- W6PtNi [P4/mmm], neutral Ni-on-Pt antisite defect (Ni(Pt)), vs. pure elements, 32 atoms/cell: DFT (r2SCAN) E_form 0.9 eV
- Ir7Al [Fm-3m], neutral Al vacancy (V(Al)), supercell size: 32 atoms, chemical potential limit: Al-rich: PET-OMAD-S (machine-learned potential) E_form 3.6 eV
- Ba2SrTi3O9 [Cmm2], neutral O vacancy (V(O)) (site 4 of 4), vs. pure elements, 30 atoms/cell: hybrid DFT (HSE06) (remark: doubtful: it includes the strain energy of another functional's geometry) E_form 5.9 eV
- KPbIrH6 [P3m1], neutral Pb vacancy (V(Pb)), vs. pure elements, 72 atoms/cell: AM05 (remark: doubtful: it includes the strain energy of another functional's geometry) E_form 1.8 eV
- Ag4Al7 [P1], neutral N interstitial, 33-atom cell, Al-rich: r2SCAN+rVV10 (remark: doubtful: it includes the strain energy of another functional's geometry) E_form -0.8 eV
- Nb5B2As [Fmmm], neutral interstitial N atom (N(i)), vs. pure elements, 32 atoms/cell: DFT (r2SCAN) E_form -0.3 eV
- Ga2GeBi [I-42d], neutral interstitial Ar atom (Ar(i)), vs. pure elements, 32 atoms/cell: DFT (r2SCAN) (remark: doubtful: it includes the strain energy of another functional's geometry) E_form 2.3 eV
- Zr3NbC2N2 [P-6m2], neutral Zr vacancy (V(Zr)) (next to 3 C and 3 N), vs. pure elements, 32 atoms/cell: BLYP (remark: doubtful: it includes the strain energy of another functional's geometry) E_form 4.4 eV
- SrLaAs2O8 [I-4], neutral Sr interstitial (Sr(i)), vs. pure elements, 24 atoms/cell: PBEsol+D3(BJ) (remark: doubtful: it includes the strain energy of another functional's geometry) E_form -5.2 eV
- MgZnSnO4 [Imma], neutral Mg-on-Sn antisite defect (Mg(Sn)), vs. pure elements, 28 atoms/cell: DFT (LDA) (remark: doubtful: it includes the strain energy of another functional's geometry) E_form 1.1 eV
- In7NP6 [Imm2], neutral In vacancy (V(In)) (site 4 of 4), vs. pure elements, 28 atoms/cell: DFT (r2SCAN) E_form 4.2 eV
- SrZrCu10 [Pmmm], neutral Cu vacancy (V(Cu)) (site 4 of 5), vs. pure elements, 24 atoms/cell: hybrid DFT (HSE06) (remark: doubtful: it includes the strain energy of another functional's geometry) E_form 0.7 eV